| Formula | Space group | Case | Theory | Remark | Result |
|---|---|---|---|---|---|
| gaseous HfEtCl2⁻ | - | singlet, anion of: dichloro(ethyl)hafnium | ωB97X-D3(BJ) | - | zero-point energy 1.752 eV |
| oxygen vacancy in amorphous Ga–Zn–O (Ga:Zn = 2:1) | - | 168-atom supercell, sample 1 | DFT-r2SCAN | a learned potential made the glass; not checked against measurements | long-range migration barrier from the deepest site (charge +2) 1.94 eV |
| bare (0001)-oriented ruthenium surface | - | surface Ru atom (bonded to 9 Ru, and to 2 Si of the adsorbate; 0.1 Å above the adsorbate-free surface's top heavy atom) beside reacted Si2H6 (split into H2Si2 (on Ru) and 4 × H (on Ru)), surface coverage 0.99 nm⁻² | r2SCAN on r2SCAN+rVV10 geometries | other products may be lower | Bader charge of Ru (ground state) -0.46 e; Bader charge of Ru (with the core hole, counting its charge) -0.70 e |
| amorphous phase of In-Ga-Zn-O with 1:1:4 cation stoichiometry | - | O atom (bonded to 1 In and 3 Zn; 3.37 Å from the defect) at an O vacancy (charge +2; the missing O was bonded to 1 In and 3 Zn; nearest metals In at 1.6 Å, Zn at 2.5 Å, Zn at 2.5 Å, Zn at 2.7 Å and Ga at 3.0 Å) | HSE06 on r2SCAN geometries | such values missed their lab check; a learned potential made the glass | quadrupole coupling C_Q of ¹⁷O 3.62 MHz |
| (benzene)(1,3-cyclohexadiene)ruthenium adsorbed on Co(0001), with a full layer of H in fcc hollows | - | coverage 1.19 per nm², intact | vdW-DF2 | not checked against measurements | adsorption energy (negative if bound) -0.62 eV |
| bixbyite In2O3 | Ia-3 | Mg on In's site next to a vacancy of O, charge +2, spin 1/2, on the In site with 6 O at a mean 2.19 Å, about C1 symmetry, nucleus: In with 6 O at 2.12 to 2.36 Å, 4.62 Å from the atom with the most spin | DFT-HSE06 | the isotropic part lacks core polarization | isotropic ¹¹⁵In hyperfine coupling a -117 MHz; axial ¹¹⁵In hyperfine coupling b (A∥ = a + 2b) 3.22 MHz |
| amorphous In-Ga-Zn oxide (In:Ga:Zn = 1:1:2) | - | Zn atom (bonded to 4 O; 3.57 Å from the defect) at interstitial H (charge -1; as a hydroxyl; nearest metals Zn at 2.4 Å, Zn at 2.5 Å, In at 2.7 Å, Zn at 2.8 Å and Zn at 3.3 Å) | HSE06 on r2SCAN geometries | such values missed their lab check; a learned potential made the glass; metals trap two of the electrons, and in HSE06 such forms are almost never as stable as charge +1; includes a lasting rearrangement of the glass | quadrupole coupling C_Q of ⁶⁷Zn 18.2 MHz |
| Si(111):F with one F per top Si | - | etch step (*Si)3SiF + CF2(g) → (*Si)2SiF-CF2-*Si (CF2 inserting into the Si-Si back bond), 1.15 nm² supercell | r2SCAN+rVV10 | - | length of the new Si-C bond in the product (shorter of two) 1.85 Å; length of the new Si-C bond in the product (longer of two) 1.97 Å |
| gas-phase reaction AsPhCl2 → AsCl2 + Ph | - | - | PBE0-D3(BJ) | not checked against measurements | bond dissociation enthalpy at 298 K 293.6 kJ/mol; reaction entropy at 298 K and 1 bar 181 J/(mol K) |
| reaction SiOCH(CH2N(CH3)2)(CH3)* → dmap* + Si* on Ni/Si-terminated NiSi(010) (axes b < a < c) | - | dmap: 1-dimethylamino-2-propoxide | r2SCAN+rVV10//rev-vdW-DF2 | not checked against measurements | reaction energy (each species adsorbed separately) -0.41 eV |
| β-Si₃N₄(10-10) with surface group densities of 4.5 nm⁻² for NH₂ and 4.5 nm⁻² for NH | - | etch step (*N)3Si(NH2) + HF(g) + HF(g) → (*N)3SiF + HF(g) + NH3(g) (HF replacing NH2, with a second HF as the proton's relay), cell area 1.32 nm² | HSE06-D3(BJ)//r2SCAN+rVV10 | - | calculated gap of the thin slab with its surface states (before the step) 4.67 eV; highest occupied level of the slab (before the step, relative to vacuum) -5.52 eV; lowest unoccupied level of the slab (before the step, relative to vacuum) -0.85 eV; calculated gap of the thin slab with its surface states (after the step, with any gaseous product gone) 4.84 eV; highest occupied level of the slab (after the step, with any gaseous product gone, relative to vacuum) -5.70 eV; lowest unoccupied level of the slab (after the step, with any gaseous product gone, relative to vacuum) -0.86 eV |
| amorphous phase of In-Ga-Zn-O with 4:2:3 cation stoichiometry | - | O atom (of a hydroxyl; neighbours Zn at 1.98 Å (which has 5 O), In at 2.23 Å (5 O), In at 2.38 Å (6 O); H at 0.973 Å; 0.97 Å from the defect) at interstitial H (charge -1; as a hydroxyl; nearest metals Zn at 2.4 Å, In at 2.6 Å, In at 2.6 Å, In at 3.0 Å and In at 3.0 Å) | HSE06 ΔSCF on r2SCAN geometries | a learned potential made the glass; it may ionize in a larger cell; metals trap two of the electrons, and in HSE06 such forms are almost never as stable as charge +1; includes a lasting rearrangement of the glass; without the cell's charged background, about 0.2 eV higher per unit of positive charge | core-level O 1s binding-energy shift (relative to its element's mean in the defect-free film) 1.24 eV |